First-principles data

r²SCAN with a full core hole predicts that the mean spectrum of 8 random O atoms in non-crystalline InGaZnO₄ formed by cooling at 3 kelvin per picosecond (melt-quench model no. 2, without defects, 1 eV smearing, energy calibration from the experimental ZnO peak position) (remark: such values missed their lab check; a learned potential made the glass) has an O K-edge XANES onset energy at σ = 0.25 Mb of 531.95 eV, a normalized first moment of the O K-edge XAS spectrum over 528–548 eV of 538.36 eV, an energy of the 1st of 2 peaks in the oxygen K-edge X-ray absorption spectrum of 534.1 eV and an O K-edge absorption peak energy (2nd of 2 peaks) of 537.9 eV.
r²SCAN with a full core hole gives an O atom (neighbours Ga at 1.90 Å (which has 4 O), Zn at 1.99 Å (4 O), Zn at 2.02 Å (4 O), Zn at 2.10 Å (5 O)) in amorphous 1:3:6 indium-gallium-zinc oxide (melt-quench model no. 4, without defects, 1 eV smearing, energy calibration from the experimental ZnO peak position) (remark: such values missed their lab check; a learned potential made the glass) an O K-edge XANES onset energy at σ = 0.25 Mb of 532.37 eV, a normalized first moment of the O K-edge XAS spectrum over 528–548 eV of 538.70 eV, an energy of the 1st of 3 peaks in the oxygen K-edge X-ray absorption spectrum of 535.2 eV, an O K-edge absorption peak energy (2nd of 3 peaks) of 538.1 eV and an O K-edge photoabsorption peak location (no. 3 of 3) of 542.1 eV.
r²SCAN with half a core hole gives an O atom (neighbours Ga at 1.84 Å (which has 4 O), Zn at 1.99 Å (4 O), In at 2.22 Å (6 O), In at 2.61 Å (5 O)) in amorphous 4:2:3 indium-gallium-zinc oxide (melt-quench model no. 2, without defects, 1 eV smearing, energy calibration from the experimental ZnO peak position) (remark: such values missed their lab check; a learned potential made the glass) an O K-edge XANES onset energy at σ = 0.25 Mb of 532.16 eV, a normalized first moment of the O K-edge XAS spectrum over 528–548 eV of 538.39 eV, an energy of the 1st of 2 peaks in the oxygen K-edge X-ray absorption spectrum of 534.2 eV and an O K-edge absorption peak energy (2nd of 2 peaks) of 536.6 eV.
r²SCAN with a full core hole gives an O atom (neighbours Zn at 2.01 Å (which has 4 O), In at 2.15 Å (5 O), In at 2.16 Å (6 O), Zn at 2.18 Å (5 O)) in amorphous 1:1:4 indium-gallium-zinc oxide (melt-quench model no. 2, without defects, 1 eV smearing, energy calibration from the experimental ZnO peak position) (remark: such values missed their lab check; a learned potential made the glass) an O K-edge XANES onset energy at σ = 0.25 Mb of 531.30 eV, a normalized first moment of the O K-edge XAS spectrum over 528–548 eV of 538.34 eV, an energy of the 1st of 4 peaks in the oxygen K-edge X-ray absorption spectrum of 533.3 eV, an O K-edge absorption peak energy (2nd of 4 peaks) of 537.8 eV, an O K-edge photoabsorption peak location (no. 3 of 4) of 540.3 eV and an O K-edge XANES peak energy (peak 4 of 4) of 544.6 eV.
r²SCAN with a full core hole predicts that an O atom (neighbours Ga at 1.90 Å (which has 4 O), Zn at 1.96 Å (3 O), Zn at 2.08 Å (4 O), In at 2.26 Å (5 O); 2.98 Å from the defect) at an O vacancy (charge +2; the missing O was bonded to 1 In and 2 Zn; nearest metals Zn at 2.2 Å, In at 2.6 Å, Zn at 2.9 Å, Zn at 3.2 Å and In at 3.2 Å) in amorphous In-Ga-Zn oxide (In:Ga:Zn = 3:1:2) (1 eV broadening, energy scale calibrated to ZnO's measured peak) (remark: such values missed their lab check; a learned potential made the glass) has an O K-edge XANES onset energy at σ = 0.25 Mb of 532.55 eV, a normalized first moment of the O K-edge XAS spectrum over 528–548 eV of 538.25 eV, an energy of the 1st of 2 peaks in the oxygen K-edge X-ray absorption spectrum of 534.0 eV and an O K-edge absorption peak energy (2nd of 2 peaks) of 537.1 eV.
r²SCAN with half a core hole predicts that an O atom (neighbours Ga at 2.06 Å (which has 5 O), Zn at 2.09 Å (5 O), In at 2.11 Å (6 O), In at 2.23 Å (6 O)) in amorphous In-Ga-Zn oxide (In:Ga:Zn = 2:1:1) (defect-free, quenched sample 2, rearranged to a lower form, 1 eV broadening, energy scale calibrated to ZnO's measured peak) (remark: such values missed their lab check; a learned potential made the glass) has an O K-edge XANES onset energy at σ = 0.25 Mb of 531.65 eV, a normalized first moment of the O K-edge XAS spectrum over 528–548 eV of 538.60 eV, an energy of the 1st of 3 peaks in the oxygen K-edge X-ray absorption spectrum of 535.2 eV, an O K-edge absorption peak energy (2nd of 3 peaks) of 537.2 eV and an O K-edge photoabsorption peak location (no. 3 of 3) of 541.5 eV.
r²SCAN with a full core hole gives an O atom (neighbours In at 2.04 Å (which has 4 O), In at 2.08 Å (6 O), In at 2.15 Å (5 O); 2.31 Å from the defect) at an O vacancy (charge 0; the missing O was bonded to 4 In; nearest metals In at 1.8 Å, In at 2.0 Å, In at 2.6 Å, In at 3.0 Å and In at 3.7 Å) in In₂O₃ in the amorphous phase (broadening width 1 eV, energies corrected to reproduce the experimental peak in ZnO) (remark: such values missed their lab check; a learned potential made the glass; it may ionize in a larger cell) an O K-edge XANES onset energy at σ = 0.25 Mb of 530.98 eV, a normalized first moment of the O K-edge XAS spectrum over 528–548 eV of 538.23 eV, an energy of the 1st of 4 peaks in the oxygen K-edge X-ray absorption spectrum of 532.7 eV, an O K-edge absorption peak energy (2nd of 4 peaks) of 534.4 eV, an O K-edge photoabsorption peak location (no. 3 of 4) of 537.3 eV and an O K-edge XANES peak energy (peak 4 of 4) of 539.8 eV.
r²SCAN with a full core hole gives an O atom (neighbours Ga at 1.84 Å (which has 4 O), Ga at 1.90 Å (5 O), Zn at 1.96 Å (5 O)) in amorphous 2:1:2 indium-gallium-zinc oxide (melt-quench model no. 3, without defects, 1 eV smearing, energy calibration from the experimental ZnO peak position) (remark: such values missed their lab check; a learned potential made the glass) an O K-edge XANES onset energy at σ = 0.25 Mb of 532.66 eV, a normalized first moment of the O K-edge XAS spectrum over 528–548 eV of 538.90 eV, an energy of the 1st of 3 peaks in the oxygen K-edge X-ray absorption spectrum of 534.6 eV, an O K-edge absorption peak energy (2nd of 3 peaks) of 536.4 eV and an O K-edge photoabsorption peak location (no. 3 of 3) of 545.1 eV.